DFT results

tetragonal CsNaO (space group #129) by r²SCAN+rVV10 (remark: The free layer's ionisation energy lies outside the usual range, so it may be wrong) → layer thickness d (between outermost atomic centres) 5.37 Å, strain ε of the layer when freed from the bulk -1.3 %, interlayer distance in the bulk crystal 8.03 Å, shortest interlayer contact 3.94 Å
NaYAt4 (space group P2/m) by r²SCAN+rVV10 → layer thickness d (between outermost atomic centres) 3.73 Å, interlayer distance in the bulk crystal 7.13 Å, shortest interlayer contact 4.22 Å
monoclinic NiMnS$_{4}$ (space group #12) by r²SCAN+rVV10 → layer thickness d (between outermost atomic centres) 2.57 Å, interlayer distance in the bulk crystal 5.36 Å, shortest interlayer contact 3.40 Å
SnGeTe2 (space group R3m) by r²SCAN+rVV10 → layer thickness d (between outermost atomic centres) 5.47 Å, strain ε of the layer when freed from the bulk -1.6 %, interlayer distance in the bulk crystal 8.24 Å, shortest interlayer contact 3.77 Å
tetragonal copper(I) iodide (space group #129) by r²SCAN+rVV10 → layer thickness d (between outermost atomic centres) 3.41 Å, strain ε of the layer when freed from the bulk -0.4 %, interlayer distance in the bulk crystal 6.35 Å, shortest interlayer contact 4.13 Å
VCl2 (space group P-3m1) by r²SCAN+U+rVV10 → layer thickness d (between outermost atomic centres) 2.79 Å, strain ε of the layer when freed from the bulk 0.0 %, interlayer distance in the bulk crystal 5.80 Å, shortest interlayer contact 3.64 Å
orthorhombic NiHfTe$_{2}$ (space group #64) by r²SCAN+rVV10 → layer thickness d (between outermost atomic centres) 4.67 Å, interlayer distance in the bulk crystal 7.38 Å, shortest interlayer contact 3.97 Å
orthorhombic Fe$_{2}$Se (space group #63) by r²SCAN+rVV10 → layer thickness d (between outermost atomic centres) 5.41 Å, interlayer distance in the bulk crystal 8.10 Å, shortest interlayer contact 3.69 Å
trigonal HfPoS (space group #156) by r²SCAN+rVV10 → layer thickness d (between outermost atomic centres) 3.23 Å, strain ε of the layer when freed from the bulk 0.3 %, interlayer distance in the bulk crystal 6.50 Å, shortest interlayer contact 3.92 Å
rhombohedral BiSn$_{2}$S$_{4}$ (space group #166) by r²SCAN+rVV10 → layer thickness d (between outermost atomic centres) 10.15 Å, strain ε of the layer when freed from the bulk -0.9 %, interlayer distance in the bulk crystal 12.78 Å, shortest interlayer contact 3.56 Å
monoclinic Hf$_{2}$TaSe$_{6}$ (space group #12) by r²SCAN+rVV10 → layer thickness d (between outermost atomic centres) 3.20 Å, strain ε of the layer when freed from the bulk 0.0 %, interlayer distance in the bulk crystal 6.36 Å, shortest interlayer contact 3.79 Å
monoclinic C$_{8}$H$_{6}$CuN$_{3}$ (space group #14) by r²SCAN+rVV10 → layer thickness d (between outermost atomic centres) 9.17 Å, interlayer distance in the bulk crystal 6.29 Å, shortest interlayer contact 2.53 Å
TmOI (space group P4/nmm) by r²SCAN+rVV10 → layer thickness d (between outermost atomic centres) 5.90 Å, strain ε of the layer when freed from the bulk 0.0 %, interlayer distance in the bulk crystal 9.16 Å, shortest interlayer contact 4.26 Å
monoclinic MnTiSe$_{3}$ (space group #11) by r²SCAN+rVV10 → layer thickness d (between outermost atomic centres) 6.31 Å, strain ε of the layer when freed from the bulk 0.0 %, interlayer distance in the bulk crystal 9.22 Å, shortest interlayer contact 3.63 Å
monoclinic C$_{4}$H$_{8}$BF$_{4}$LiO (space group #14) by r²SCAN+rVV10 → layer thickness d (between outermost atomic centres) 8.28 Å, interlayer distance in the bulk crystal 7.84 Å, shortest interlayer contact 2.33 Å
orthorhombic AgTeF$_{5}$ (space group #62) by r²SCAN+rVV10 → layer thickness d (between outermost atomic centres) 6.36 Å, interlayer distance in the bulk crystal 8.13 Å, shortest interlayer contact 2.84 Å
monoclinic tin(II) methylphosphonate (space group #14) by r²SCAN+rVV10 → layer thickness d (between outermost atomic centres) 6.68 Å, interlayer distance in the bulk crystal 7.54 Å, shortest interlayer contact 2.46 Å
monoclinic SbAs$_{2}$P (space group #6) by r²SCAN+rVV10 → layer thickness d (between outermost atomic centres) 1.86 Å, interlayer distance in the bulk crystal 4.23 Å, shortest interlayer contact 3.31 Å
SnSeS (space group P63mc) by r²SCAN+rVV10 → layer thickness d (between outermost atomic centres) 3.04 Å, strain ε of the layer when freed from the bulk -0.2 %, interlayer distance in the bulk crystal 6.08 Å, shortest interlayer contact 3.73 Å
Nb2PtSe4S2 (space group C2/m) by r²SCAN+rVV10 → layer thickness d (between outermost atomic centres) 3.53 Å, interlayer distance in the bulk crystal 6.07 Å, shortest interlayer contact 3.54 Å
monoclinic VS$_{3}$ (space group #11) by r²SCAN+rVV10 → layer thickness d (between outermost atomic centres) 5.64 Å, interlayer distance in the bulk crystal 8.77 Å, shortest interlayer contact 3.68 Å
Ga2S3 (space group R-3m) by r²SCAN+rVV10 → layer thickness d (between outermost atomic centres) 5.66 Å, strain ε of the layer when freed from the bulk 0.0 %, interlayer distance in the bulk crystal 8.75 Å, shortest interlayer contact 3.70 Å
rhombohedral tantalum carbosulfide (space group #166) by r²SCAN+rVV10 → layer thickness d (between outermost atomic centres) 5.57 Å, strain ε of the layer when freed from the bulk 0.0 %, interlayer distance in the bulk crystal 8.58 Å, shortest interlayer contact 3.55 Å
monoclinic copper germanate (space group #12) by r²SCAN+rVV10 → layer thickness d (between outermost atomic centres) 6.27 Å, interlayer distance in the bulk crystal 6.66 Å, shortest interlayer contact 2.69 Å
C10H8CoN14 (space group C2/c) by r²SCAN+rVV10 → layer thickness d (between outermost atomic centres) 9.60 Å, interlayer distance in the bulk crystal 6.31 Å, shortest interlayer contact 2.06 Å
monoclinic C$_{7}$H$_{11}$MnN$_{2}$O$_{4}$P (space group #4) by r²SCAN+rVV10 → layer thickness d (between outermost atomic centres) 12.00 Å, strain ε of the layer when freed from the bulk -1.0 %, interlayer distance in the bulk crystal 9.32 Å, shortest interlayer contact 2.14 Å
trigonal Cr$_{2}$ZrO$_{8}$ (space group #164) by r²SCAN+rVV10 → layer thickness d (between outermost atomic centres) 6.60 Å, strain ε of the layer when freed from the bulk -0.8 %, interlayer distance in the bulk crystal 5.33 Å, shortest interlayer contact 3.00 Å
orthorhombic Sc(SeH)Se (space group #31) by r²SCAN+rVV10 → layer thickness d (between outermost atomic centres) 6.51 Å, interlayer distance in the bulk crystal 8.13 Å, shortest interlayer contact 3.03 Å
monoclinic Ti$_{5}$S$_{8}$ (space group #8) by r²SCAN+rVV10 → layer thickness d (between outermost atomic centres) 8.66 Å, strain ε of the layer when freed from the bulk 0.0 %, interlayer distance in the bulk crystal 11.61 Å, shortest interlayer contact 3.56 Å
Pb2CdO2Cl2 (space group C2/m) by r²SCAN+rVV10 → layer thickness d (between outermost atomic centres) 3.74 Å, interlayer distance in the bulk crystal 6.40 Å, shortest interlayer contact 3.55 Å
monoclinic Y$_{2}$NBr$_{3}$ (space group #12) by r²SCAN+rVV10 → layer thickness d (between outermost atomic centres) 5.78 Å, interlayer distance in the bulk crystal 8.10 Å, shortest interlayer contact 3.65 Å
trigonal Ba$_{6}$Pt$_{2}$Au (space group #162) by r²SCAN+rVV10 → layer thickness d (between outermost atomic centres) 3.33 Å, strain ε of the layer when freed from the bulk 0.6 %, interlayer distance in the bulk crystal 7.55 Å, shortest interlayer contact 4.80 Å